First-principles data

At the r²SCAN level, Pd8Sn3 (C2/m) ([100] axis strained uniaxially by +3%) shows a longest Pd–X distance (X = first-shell neighbor) of 2.947 angstrom and a mean lateral strain ε_lat of -1.290 %.

According to HSE06, La4PdO7 (C2/m) (-1% uniaxial strain along [001]) has a longest Pd–X distance (X = first-shell neighbor) of 2.028 angstrom and a mean lateral strain ε_lat of 0.258 %.